| compound | system | functional | remark | reaction energy (to the product, at the best site found) [eV] |
|---|---|---|---|---|
| otherwise adsorbate-free Si(001)-(2×1) capped by one monolayer of Ge | reaction SiH2CH3* → SiH(CH3)* + H* (decomposition of an adsorbed fragment; the group's H moves to a surface Ge atom that is three or more bonds from its site, and its Si atom bonds to a surface Ge atom that is two bonds from its site) at the two atoms of one dimer (Ge-SiH2CH3 and Ge-H), 2.36 nm² supercell | rev-vdW-DF2//r²SCAN+rVV10 | not checked against measurements | -0.10 |